Computed values

- orthorhombic AlNb<sub>5</sub> (Cmmm): HSE06 hybrid DFT minimum optical phonon frequency ω<sub>min</sub> at the Γ point (imaginary modes negative) 115.0 cm-1
- tetragonal MnSrCs<sub>2</sub>I<sub>4</sub>Br<sub>2</sub> (I4/mmm): HSE06 hybrid DFT (remark: doubtful: the cell and its end members may not have kept one structure) enthalpy of mixing ΔH<sub>mix</sub> from the Fm-3m end members Cs<sub>2</sub>SrMnBr<sub>6</sub> and Cs<sub>2</sub>SrMnI<sub>6</sub> 1.288 meV atom⁻¹
- Bi2AlGaO6 (Cm): DFT-LDA hole conductivity effective mass (directional harmonic mean) 0.853 m_0, max. Γ phonon freq. (computed cell) 739.9 cm-1
- MgPtCuGa (F-43m): revTPSS density of states within about 0.2 eV of the Fermi energy 0.297 states/eV per atom, ⟨v<sub>F</sub>⟩ 10.75 10⁵ m/s
- cubic OsTiTe (F-43m), keeping the TiFeTe lattice: DD-r2SCANH calculated E<sub>g</sub> (direct) 2.145 eV
- tetragonal NbSr<sub>2</sub>O<sub>4</sub> (I4/mmm): r2SCAN+rVV10 formation enthalpy -3.1 eV/atom
- cubic Ru<sub>2</sub>Si (Fm-3m), under 4 GPa pressure: MS1 density of states within about 0.2 eV of the Fermi energy 1.068 states/eV per atom, ⟨v<sub>F</sub>⟩ 5.168 10⁵ m/s
- cubic InRuBa<sub>2</sub>O<sub>6</sub> (Fm-3m), (111) biaxial strain, ε = +1.5%: r2SCAN meta-GGA (remark: not the ground state) maximum site-projected spin moment 1.769 μ_B, strain energy 5.529 meV atom⁻¹, average in-plane normal stress (+ tensile, − compressive) 4.185 GPa